First-principles data

CsNaPH [P3m1] was studied in GGA-PBEsol, where its lowest Γ-point phonon frequency excluding acoustic modes (imaginary reported as negative) equals 84.53 1/cm, its one-third of the trace of the high-frequency dielectric tensor equals 4.915 and its long-wavelength refractive index n_∞ averaged over polarisation directions equals 2.217. Within GGA-PBEsol, ZrTiSi [P4/nmm] is found to have a lowest Γ-point phonon frequency excluding acoustic modes (imaginary reported as negative) of 144.2 1/cm, a phonon contribution to the basal-plane electrical resistivity at 300 K of 29.32 uOhm cm, a phonon contribution to the c-axis resistivity at 300 K of 64.81 uOhm cm, a λ_ep of 0.419 and an electronic mean free path ℓ at 300 K of 3.591 nm. TaCu5 [P-62m] was studied in EAM (force field), where its lowest Γ-point phonon frequency excluding acoustic modes (imaginary reported as negative) equals 101.0 1/cm. K2TlTaSe4 [I-42m] was studied in GGA-PBEsol, where its lowest Γ-point phonon frequency excluding acoustic modes (imaginary reported as negative) equals 39.11 1/cm, its one-third of the trace of the high-frequency dielectric tensor equals 5.649, its long-wavelength refractive index n_∞ averaged over polarisation directions equals 2.377 and its Δn (n_e − n_o) equals 0.423. Within r²SCAN, PbCd3TeSSe2 [Cm] is found to have a lowest Γ-point phonon frequency excluding acoustic modes (imaginary reported as negative) of 41.45 1/cm, a one-third of the trace of the high-frequency dielectric tensor of 7.185 and a long-wavelength refractive index n_∞ averaged over polarisation directions of 2.680. Within GGA-PBEsol, Mg3BiClI2 [Pm] is found to have a lowest Γ-point phonon frequency excluding acoustic modes (imaginary reported as negative) of 25.61 1/cm. HgBe4Se2Te3 [R3m] was studied in r²SCAN, where its lowest Γ-point phonon frequency excluding acoustic modes (imaginary reported as negative) equals 15.16 1/cm. Be2CdZn2S5 [R3m] (+3% biaxial strain in the (11-20) plane, other dimensions held) was studied in r²SCAN, where its lowest Γ-point phonon frequency excluding acoustic modes (imaginary reported as negative) equals 44.89 1/cm.